Calculated properties

| Formula | Space group | Method | Average nearest-neighbor distance around Y (CN = 7) [Å] | Average nearest-neighbor distance around Sr (CN = 7) [Å] |
|---|---|---|---|---|
| SrY3Pd4 | Cm | r2SCAN | 3.016 | 3.092 |